## hydroxylated monoclinic HfO2(001), with 7.6 bridging OH per nm², surface Hf atom (bonded to 6 O, and to O of the adsorbate; 1.1 Å below the adsorbate-free surface's top heavy atom) beside adsorbed atomic O, coverage 0.95 per nm²
r2SCAN ΔSCF on r2SCAN+rVV10 geometries results
remark: its lab check passed, but had no case like this; its calibration, in a metal, may not carry over; less sure for a transition metal in a compound
binding energy E_b of the hafnium 4f7/2 level with respect to the vacuum level of the surface without adsorbates (calibrated to one measured line): 21.51 eV